Relaxed structures from a DFT study of S on N's site next to Si on Al's site in AlN (P63mc)

They can include metastable forms, forms that only their symmetry keeps from distorting, and reference structures, such as a clean host or a free molecule. Many lattices were held, and may come from another functional. Learned potentials proposed many of the starting structures, and made any amorphous part.

A supercell with the defect (35 Al, 35 N, 1 S and 1 Si atoms, charge +1, net moment 1 μB), relaxed in r2SCAN:
72
Lattice="-7.7678 -2.6908 -4.9789 7.7678 2.6908 -4.9789 4.6607 -8.0725 4.9789" pbc="T T T"
N -1.571 -0.883 -8.114
N 1.585 -0.879 -8.138
Al 0.011 -1.791 -7.803
N -1.555 -4.528 -5.563
N 1.567 -4.54 -5.571
N 4.652 -4.476 -5.57
N -3.137 -1.788 -5.565
N 3.097 -1.8 -5.592
S 0.14 -1.722 -5.554
N 4.699 0.918 -5.604
Al 1.562 -6.325 -4.978
Al 4.654 -6.265 -4.979
Al -3.093 -3.591 -4.979
Al 3.095 -3.607 -4.981
Al 6.216 1.817 -5.035
Al 0.009 -3.837 -4.878
Al -1.753 -0.768 -4.894
Al 4.65 -0.843 -4.942
Si 2.018 -0.631 -4.801
N -4.664 -6.282 -3.08
N -1.562 -6.28 -3.078
N 1.552 -6.274 -3.083
N 4.654 -6.281 -3.082
N 7.76 -6.281 -3.088
N -3.109 -3.587 -3.086
N 3.108 -3.58 -3.087
N 6.214 -3.596 -3.071
N -1.569 -0.878 -3.052
N 1.583 -0.882 -3.085
N 7.775 -0.923 -3.132
N -0.005 -3.618 -3.03
N 4.697 -0.897 -3.043
Al -3.11 -7.174 -2.49
Al -0.002 -7.153 -2.479
Al 3.098 -7.174 -2.502
Al 6.206 -7.18 -2.528
Al -4.667 -4.487 -2.529
Al -1.585 -4.499 -2.462
Al 1.575 -4.494 -2.473
Al 4.662 -4.489 -2.492
Al 7.764 -4.496 -2.481
Al -3.123 -1.798 -2.491
Al -0.011 -1.801 -2.509
Al 3.159 -1.806 -2.468
Al 6.237 -1.808 -2.489
Al 9.32 -1.801 -2.497
Al 4.663 0.904 -2.489
N -1.567 -9.851 -0.602
N -0.015 -7.157 -0.581
N 6.201 -7.186 -0.613
N 3.063 -7.137 -0.599
N -1.587 -4.479 -0.579
N 1.559 -4.475 -0.594
N 4.651 -4.505 -0.595
N 7.768 -4.518 -0.58
N 10.889 -4.473 -0.599
N 0.019 -1.789 -0.593
N 3.129 -1.801 -0.596
Al -0.009 -3.612 -0.051
Al 1.59 -0.879 -0.058
Al -0.033 -8.952 -0.004
Al -1.571 -6.269 0.012
Al 4.633 -6.285 -0.004
Al 7.806 -6.318 0.033
Al 1.52 -6.244 0.007
Al 3.11 -3.593 0.001
Al 6.203 -3.638 0.004
N 1.547 -6.282 1.901
N 4.663 -6.28 1.888
N 7.777 -6.249 1.93
Al 3.105 -7.151 2.501
Al 6.223 -7.127 2.506

A supercell with the defect (35 Al, 35 N, 1 S and 1 Si atoms, charge +1, net moment 1 μB), relaxed in HSE06:
72
Lattice="-7.7678 -2.6908 -4.9789 7.7678 2.6908 -4.9789 4.6607 -8.0725 4.9789" pbc="T T T"
N -1.571 -0.883 -8.114
N 1.584 -0.879 -8.138
Al 0.01 -1.791 -7.804
N -1.555 -4.528 -5.563
N 1.567 -4.539 -5.571
N 4.651 -4.476 -5.57
N -3.137 -1.788 -5.565
N 3.096 -1.797 -5.589
S 0.144 -1.719 -5.552
N 4.698 0.917 -5.604
Al 1.562 -6.325 -4.978
Al 4.654 -6.265 -4.979
Al -3.093 -3.591 -4.979
Al 3.094 -3.606 -4.981
Al 6.216 1.817 -5.037
Al 0.009 -3.838 -4.877
Al -1.755 -0.767 -4.894
Al 4.653 -0.844 -4.943
Si 2.019 -0.631 -4.799
N -4.664 -6.281 -3.079
N -1.562 -6.28 -3.078
N 1.552 -6.274 -3.083
N 4.654 -6.281 -3.081
N 7.76 -6.282 -3.088
N -3.109 -3.588 -3.085
N 3.108 -3.58 -3.087
N 6.214 -3.597 -3.07
N -1.57 -0.878 -3.052
N 1.583 -0.882 -3.088
N 7.775 -0.923 -3.132
N -0.005 -3.618 -3.03
N 4.698 -0.898 -3.043
Al -3.11 -7.174 -2.49
Al -0.002 -7.152 -2.479
Al 3.098 -7.174 -2.503
Al 6.206 -7.181 -2.527
Al -4.668 -4.486 -2.528
Al -1.586 -4.5 -2.462
Al 1.576 -4.495 -2.473
Al 4.662 -4.489 -2.493
Al 7.765 -4.496 -2.481
Al -3.123 -1.799 -2.491
Al -0.011 -1.801 -2.511
Al 3.16 -1.806 -2.469
Al 6.237 -1.808 -2.489
Al 9.32 -1.8 -2.497
Al 4.662 0.904 -2.491
N -1.567 -9.851 -0.602
N -0.015 -7.157 -0.58
N 6.202 -7.189 -0.61
N 3.062 -7.137 -0.599
N -1.586 -4.479 -0.579
N 1.559 -4.474 -0.594
N 4.651 -4.506 -0.595
N 7.768 -4.517 -0.58
N 10.889 -4.473 -0.599
N 0.019 -1.789 -0.594
N 3.129 -1.801 -0.597
Al -0.009 -3.612 -0.053
Al 1.59 -0.879 -0.059
Al -0.034 -8.952 -0.005
Al -1.571 -6.269 0.012
Al 4.633 -6.286 -0.004
Al 7.806 -6.315 0.033
Al 1.52 -6.244 0.007
Al 3.11 -3.593 0.001
Al 6.203 -3.638 0.003
N 1.547 -6.281 1.901
N 4.662 -6.28 1.889
N 7.777 -6.248 1.93
Al 3.105 -7.151 2.501
Al 6.224 -7.126 2.505

A supercell with the defect (35 Al, 35 N, 1 S and 1 Si atoms, charge +1, net moment 1 μB), relaxed in PBEsol:
72
Lattice="-7.7678 -2.6908 -4.9789 7.7678 2.6908 -4.9789 4.6607 -8.0725 4.9789" pbc="T T T"
N -1.574 -0.883 -8.113
N 1.586 -0.878 -8.137
Al 0.01 -1.792 -7.806
N -1.557 -4.527 -5.563
N 1.569 -4.538 -5.572
N 4.652 -4.475 -5.571
N -3.139 -1.791 -5.566
N 3.098 -1.797 -5.591
S 0.149 -1.717 -5.552
N 4.695 0.916 -5.603
Al 1.562 -6.324 -4.978
Al 4.653 -6.264 -4.979
Al -3.093 -3.591 -4.979
Al 3.095 -3.605 -4.983
Al 6.214 1.817 -5.037
Al 0.009 -3.837 -4.876
Al -1.754 -0.769 -4.895
Al 4.655 -0.846 -4.943
Si 2.015 -0.632 -4.797
N -4.663 -6.283 -3.08
N -1.561 -6.28 -3.079
N 1.552 -6.273 -3.084
N 4.653 -6.28 -3.082
N 7.76 -6.281 -3.088
N -3.109 -3.588 -3.085
N 3.108 -3.579 -3.088
N 6.214 -3.597 -3.07
N 1.581 -0.883 -3.081
N 7.775 -0.925 -3.131
N -0.005 -3.618 -3.026
N -1.57 -0.879 -3.05
N 4.697 -0.898 -3.043
Al -3.11 -7.175 -2.491
Al -0.002 -7.151 -2.478
Al 3.098 -7.174 -2.503
Al 6.205 -7.181 -2.528
Al -4.668 -4.487 -2.529
Al -1.586 -4.5 -2.463
Al 1.577 -4.494 -2.474
Al 4.661 -4.489 -2.494
Al 7.765 -4.496 -2.482
Al -3.124 -1.799 -2.492
Al -0.013 -1.801 -2.508
Al 3.159 -1.806 -2.468
Al 6.238 -1.809 -2.488
Al 9.321 -1.799 -2.497
Al 4.662 0.903 -2.491
N -1.568 -9.85 -0.601
N -0.015 -7.157 -0.58
N 6.203 -7.185 -0.612
N 3.063 -7.136 -0.6
N -1.586 -4.48 -0.578
N 1.56 -4.474 -0.594
N 4.651 -4.506 -0.595
N 7.768 -4.516 -0.581
N 10.889 -4.472 -0.599
N 0.018 -1.79 -0.589
N 3.129 -1.802 -0.595
Al -0.009 -3.613 -0.053
Al 1.59 -0.879 -0.06
Al -0.033 -8.952 -0.005
Al -1.57 -6.27 0.013
Al 4.634 -6.286 -0.006
Al 7.805 -6.312 0.033
Al 1.521 -6.244 0.007
Al 3.111 -3.593 0.001
Al 6.203 -3.637 0.002
N 1.547 -6.282 1.902
N 4.663 -6.281 1.887
N 7.777 -6.248 1.93
Al 3.106 -7.151 2.5
Al 6.223 -7.127 2.505

A supercell with the defect (35 Al, 35 N, 1 S and 1 Si atoms, charge +1, net moment 1 μB), relaxed in RPBE:
72
Lattice="-7.7678 -2.6908 -4.9789 7.7678 2.6908 -4.9789 4.6607 -8.0725 4.9789" pbc="T T T"
N -1.573 -0.883 -8.111
N 1.586 -0.878 -8.136
Al 0.01 -1.791 -7.803
N -1.557 -4.526 -5.564
N 1.568 -4.538 -5.572
N 4.652 -4.475 -5.571
N -3.137 -1.791 -5.566
N 3.098 -1.801 -5.593
S 0.148 -1.718 -5.551
N 4.697 0.917 -5.604
Al 1.561 -6.325 -4.979
Al 4.654 -6.264 -4.979
Al -3.093 -3.591 -4.98
Al 3.095 -3.606 -4.982
Al 6.216 1.817 -5.036
Al 0.009 -3.836 -4.877
Al -1.753 -0.769 -4.896
Al 4.652 -0.845 -4.942
Si 2.016 -0.632 -4.798
N -4.663 -6.283 -3.08
N -1.561 -6.279 -3.079
N 1.552 -6.273 -3.084
N 4.653 -6.28 -3.082
N 7.76 -6.281 -3.088
N -3.108 -3.588 -3.085
N 3.108 -3.579 -3.088
N 6.215 -3.597 -3.069
N 1.579 -0.885 -3.08
N 7.775 -0.925 -3.13
N -0.006 -3.617 -3.026
N -1.569 -0.879 -3.05
N 4.698 -0.898 -3.042
Al -3.11 -7.175 -2.491
Al -0.002 -7.151 -2.479
Al 3.099 -7.174 -2.503
Al 6.206 -7.18 -2.529
Al -4.667 -4.487 -2.53
Al -1.586 -4.5 -2.462
Al 1.576 -4.494 -2.474
Al 4.661 -4.489 -2.494
Al 7.765 -4.497 -2.482
Al -3.124 -1.799 -2.493
Al -0.013 -1.802 -2.508
Al 3.159 -1.805 -2.469
Al 6.238 -1.809 -2.489
Al 9.321 -1.8 -2.497
Al 4.662 0.903 -2.491
N -1.567 -9.85 -0.601
N -0.015 -7.156 -0.58
N 6.2 -7.185 -0.614
N 3.064 -7.136 -0.601
N -1.588 -4.48 -0.577
N 1.56 -4.474 -0.593
N 4.651 -4.505 -0.595
N 7.767 -4.517 -0.58
N 10.89 -4.472 -0.598
N 0.019 -1.79 -0.591
N 3.129 -1.802 -0.595
Al -0.01 -3.612 -0.052
Al 1.59 -0.879 -0.06
Al -0.032 -8.951 -0.006
Al -1.571 -6.269 0.013
Al 4.633 -6.285 -0.006
Al 7.805 -6.315 0.033
Al 1.521 -6.244 0.007
Al 3.111 -3.593 0.001
Al 6.203 -3.637 0.002
N 1.547 -6.282 1.902
N 4.663 -6.281 1.887
N 7.777 -6.247 1.931
Al 3.106 -7.151 2.5
Al 6.223 -7.127 2.505
